Tb(OH)2Cl (P2_1/m, No. 11) by r2SCAN+rVV10 → H rms displacement from equilibrium along a, ⟨u_a²⟩^(1/2), at 298 K 0.169 Å, root mean square displacement (RMSD) of H along the crystallographic b axis at 298 K 0.185 Å, rms displacement of H along c at 298 K 0.133 Å, Cl rms displacement from equilibrium along a, ⟨u_a²⟩^(1/2), at 298 K 0.118 Å, root mean square displacement (RMSD) of Cl along the crystallographic b axis at 298 K 0.097 Å, rms displacement of Cl along c at 298 K 0.096 Å